First-principles data

Q: What does HISS give for Cu on In's site near the interface of amorphous HfO2 on amorphous In3GaZn2O8 (0.6 Å into the amorphous In3GaZn2O8 from interface 2, at a site bonded to 6 O) (remark: one site in one model; includes a wider rearrangement of the stack; involves a charge at which the stack's own anions bond to each other; not converged with the cell's size; a broken-symmetry spin state)?
A: The effective Hubbard correlation energy U of the defect at charge +1 is 0.36 eV.

Q: What does DD-RSH-CAM give for a Ca-on-B substitution in zincblende boron phosphide [F-43m, no. 216]?
A: The r_min(Ca–P), charge state q = +1 is 2.38 Å, the calcium displacement from the lattice site in the +1 charge state is 0.88 Å, the r_min(Ca–P), charge state q = 0 is 2.41 Å, the calcium displacement from the lattice site in the 0 charge state is 0.86 Å, the r_min(Ca–P), charge state q = -1 is 2.45 Å and the calcium displacement from the lattice site in the -1 charge state is 0.85 Å.

Q: What does BEEF-vdW on rescaled rev-vdW-DF2 geometries give for Hf in place of one Al atom 2.9 Å below the Al-terminated NiAl(100) surface (remark: the same calculation in rev-vdW-DF2 missed its lab check on pure metals; the clean slab may be magnetic)?
A: The substitution energy E_sub (Hf on the Al site, elemental solid reference states) is 0.68 eV.

Task: estimate the rev-vdW-DF2 result for the reaction Ta(CH3O)(NH2)* → Ta(CH3O)* + NH2* on N-terminated ε-TaN(10-11) (remark: this method puts whole depositions too far uphill).
Answer: Δ_rE for separately adsorbed species -0.12 eV

Q: What does RPBE on r2SCAN+rVV10 geometries give for a shorted capacitor of polar (Pca21) Hf0.5Zr0.5O2 (111) between Pt(111) electrodes (6 cation planes thick, ordered alloy, fcc Pt strained to fit the film, abrupt single-domain model, polarization counted from cubic fluorite, with Al in place of all the outermost cations and 1/2 O removed for each outermost cation at its top interface, at the bottom electrode) (remark: the same calculation in r2SCAN+rVV10 missed its lab check; an electrode reconstructed; includes any change in the interface's bonding)?
A: The electron barrier with polarization pointing away from the electrode minus that with it pointing toward the electrode is 0.10 eV.

Q: What does HSE06//r2SCAN+rVV10 give for α-quartz SiO2(10-10) with 7.6 vicinal silanols per nm², after adsorbing 3.1 HCl per nm² (cell area 1.31 nm²)?
A: The vacuum potential energy step change from the unmodified surface, relative to the deep-slab potential is 0.14 eV.

Task: estimate the r2SCAN meta-GGA result for Br:CdS in the wurtzite (P6₃mc) structure at [Br] = 5.5×10²⁰ cm⁻³, i.e. 2.78% of the S sites (neutral dopants in a periodic supercell, undoped r2SCAN+rVV10 lattice parameters) (remark: not checked against measurements).
Answer: change in the Fermi level's height above the CBM on including SOC (rigid bands of the undoped host filled with as many electrons) 0.000 eV

Q: What does RPBE on r2SCAN geometries give for a Zn interstitial defect in ZrB2 (zirconium diboride) [P6/mmm, no. 191] (remark: not checked against measurements; may not be converged with the cell's size; it pushes an atom of B off its site)?
A: The E_sol(Zn) vs. bulk Zn is 7.45 eV.

Q: What does rev-vdW-DF2 give for Mo(PF3)6* → Mo(PF3)5* + PF3* on silicon-terminated tetragonal MoSi2(112) with 3.6 preadsorbed CH3/nm² (A = 1.65 nm²) (remark: this method missed its lab check on clean surfaces' barriers; the barrier may be too high, as the path starts above the reactants' lowest state; only an estimate, as no saddle converged)?
A: The E_TS − E_IS, with the adsorbed reactant as initial state is 1.80 eV, the apparent activation energy relative to the gas-phase reactant is 1.26 eV and the TS energy shift, covered minus clean surface, gas-referenced is 0.43 eV.

Q: What does rev-vdW-DF2//r2SCAN+rVV10 give for initially bare anatase TiO2(001), after adsorbing 10.9 HCl per nm² (1.28 nm² cell) (remark: a rebuilt layer, which a real surface needn't reach; the starting surface has a lower form)?
A: The vacuum potential energy step change from the unmodified surface, relative to the deep-slab potential is 1.14 eV.

Q: What does HSE06 on r2SCAN geometries give for a Zn atom (bonded to 4 O; 3.69 Å from the defect) at an O vacancy with one H 2.9 Å away (charge -1; as H on metal; the missing O was bonded to 4 Zn; the metals nearest to the vacant site are Zn at 1.1 Å, Zn at 1.6 Å, Zn at 2.2 Å, Zn at 3.2 Å and Zn at 3.3 Å) in amorphous mixed oxide of indium, gallium and zinc in the atomic proportions 1:1:4 (remark: such values missed their lab check; a learned potential made the glass; metals trap two of the electrons, and in HSE06 such forms are almost never as stable as charge +1; includes a lasting rearrangement of the glass)?
A: The ⁶⁷Zn quadrupole coupling C_Q (eQV_zz/h) is -24.5 MHz.

Q: What does RPBE//r2SCAN+rVV10 give for the removal of one surface atom as Ir(g) on iridium (100) surface, bare before adsorption, with 3.4 × 10¹⁴ N atoms/cm² adsorbed (cell area 1.18 nm²) (remark: not checked against measurements; a rebuilt layer, which a real surface needn't reach; an upper bound)?
A: The removal energy of the most easily removed site found, with surface species providing any ligands is 6.77 eV.

Task: estimate the CCSD(T)//ωB97X-D3(BJ) result for gaseous Ni(PF3) (name: (trifluorophosphine)nickel) (remark: not checked against measurements; spin-contaminated; this method's vertical and adiabatic electronic energies are in an impossible order, so at least one is poor).
Answer: adiabatic electron affinity (AEA) 0.67 eV

Q: What does rev-vdW-DF2 give for N2 adsorbed on Rh(211) precovered with 9.4 NH per nm² (1.07 nm² cell)?
A: The minimum adsorbate–surface N–Rh distance is 1.94 Å and the intra-adsorbate N–N bond length is 1.12 Å.

Q: What does rev-vdW-DF2 give for the band of the antisymmetric Ru-O stretch of O bonded to three Ru (3 modes per cell) at the reacting site after the step RuO4 → RuO3* + O* on clean Ru(0001) (simulation cell of 1.0 nm²) (remark: such values missed their lab check in r2SCAN+rVV10; the product may have lower forms)?
A: The intensity-weighted average harmonic wavenumber is 410 cm^-1.

Task: estimate the LAK on r2SCAN geometries result for an O atom (bonded to 3 In and 1 Ga at 1.93 to 2.36 Å) in amorphous In-Ga oxide (In:Ga = 2:1) (defect-free, quenched sample 5) (remark: such values missed their lab check; a learned potential made the glass).
Answer: ¹⁷O quadrupolar coupling constant C_Q -3.08 MHz

Task: estimate the RPBE//r2SCAN+rVV10 result for the removal of one surface atom as SrF2(g) on TiO2-terminated tetragonal SrTiO3(001), initially bare, with 5.0 O per nm² each replaced by 2 F (cell area 1.21 nm²) (remark: not checked against measurements; a rebuilt layer, which a real surface needn't reach; an upper bound; the slab may be too thin).
Answer: removal energy of the most easily removed site found, with surface species providing any ligands 3.97 eV

Task: estimate the RPBE on rescaled r2SCAN geometries result for the bound Br–vacancy pair, with the vacancy on the Ti site, in TiSi (titanium monosilicide) [Pnma, no. 62] (remark: not checked against measurements; the lowest interstitial has a host atom off its site, which may take a high barrier to reach; in the undisturbed crystal it would dissolve less, bind to vacancies more strongly and perhaps move faster; the small cell strains the interstitial, raising its energy).
Answer: log₁₀ c_v for 50% Br trapping at 100 °C (c_v in vacancies per host atom) -59.2, log₁₀ c_v for 50% Br trapping at 400 °C (c_v in vacancies per host atom) -32.8 and log₁₀ c_v for 50% Br trapping at 800 °C (c_v in vacancies per host atom) -20.6

Q: What does r2SCAN meta-GGA give for an extra Mo atom in amorphous La2Si2O7 (charge 0, mean over cells) (remark: a learned potential made the glass)?
A: The Bader charge of Mo at the migration saddle point is 0.57 e, the total magnetization at the diffusion saddle point is 4 Bohr magnetons, the Mo nearest-neighbor distance at the top of the migration barrier is 2.08 Å and the E_strain of the glass (transition state of migration) is 2.24 eV.

Q: What does r2SCAN ΔSCF give for an In atom (neighbours O at 2.06, 2.11, 2.14, 2.15 and 2.19 Å; nearest metal Zn at 3.12 Å) in amorphous mixed oxide of indium, gallium and zinc in the atomic proportions 5:1:6 (pristine structure from quench run 5) (remark: not checked against measurements; a learned potential made the glass)?
A: The In 3d XPS binding energy shift vs. the mean over In atoms in the defect-free film is -0.14 eV.

Q: What does r2SCAN+rVV10 give for polar orthorhombic (Pca21) Hf0.75Zr0.25O2 with Mg on 3.12% of the cation sites and compensating vacancies on 1.56% of the O sites (stress-free, one quasi-random Hf23Zr8MgO63 cell)?
A: The Born effective charge Z* of Mg (average) is 2.26 e, the Born effective charge Z* of Hf (average) is 5.19 e, the Born effective charge Z* of Zr (average) is 5.26 e and the Born effective charge Z* of O (average) is -2.60 e.

Q: What does HSE06 on r2SCAN geometries give for an O atom (bonded to 2 In and 1 Ga; 3.87 Å from the defect) at interstitial H (charge -1; as a hydroxyl; nearest metals Ga at 2.5 Å, In at 2.6 Å, In at 2.6 Å, Ga at 2.6 Å and In at 3.1 Å) in amorphous mixed oxide of indium, gallium and zinc in the atomic proportions 3:1:1 (remark: such values missed their lab check; a learned potential made the glass; metals trap two of the electrons, and in HSE06 such forms are almost never as stable as charge +1)?
A: The ¹⁷O quadrupolar coupling constant C_Q is 5.68 MHz.

Task: estimate the HSE06-D3(BJ) on r2SCAN+rVV10 geometries result for an antiparallel bilayer of CaI2 in AbC CbA stacking (sites lettered from the bottom, anions in capitals) (remark: not checked against measurements; sensitive to the layer spacing, which this method didn't relax).
Answer: E − E(AbC AcB) 109.84 meV per unit cell

Q: What does r2SCAN with a full core hole give for an O atom (neighbours In at 2.09 Å (which has 6 O), In at 2.10 Å (5 O), In at 2.11 Å (6 O)) in amorphous InGaZnO4 cooled from the melt at 3 K/ps (sample 8, generated by quenching, no defect introduced, smeared by 1 eV, energy axis anchored to the peak position measured for ZnO) (remark: such values missed their lab check; a learned potential made the glass)?
A: The O K-edge onset energy (σ = 0.25 Mb) is 531.51 eV, the O K-edge XAS centroid (528–548 eV) is 538.19 eV, the energy of the 1st of 3 peaks in the oxygen K-edge X-ray absorption spectrum is 533.1 eV, the position of the 2nd of 3 oxygen K-edge absorption peaks is 538.6 eV and the E_peak (O K-edge absorption, peak 3 of 3) is 544.9 eV.